Calculated properties

| compound | space group | case | method | remark | log₁₀ solubility of F (F/host atomic ratio) at 100 °C | log₁₀ solubility of F (F/host atomic ratio) at 400 °C | log₁₀ solubility of F (F/host atomic ratio) at 800 °C |
|---|---|---|---|---|---|---|---|
| cubic platinum | Fm-3m | F bound to a monovacancy, equilibrium vacancies, 1 bar HF + 1 bar H2, compound formation excluded | PBEsol on rescaled r2SCAN geometries | not checked against measurements; run without spin, though r2SCAN would give the crystal moments | -48.8 | -28.6 | -19.1 |
| hexagonal ruthenium metal | P63/mmc | F interstitial (F(i)), F2 partial pressure of 1 bar, provided no compound precipitates | RPBE on rescaled r2SCAN geometries | not checked against measurements | -53.9 | -31.9 | -21.6 |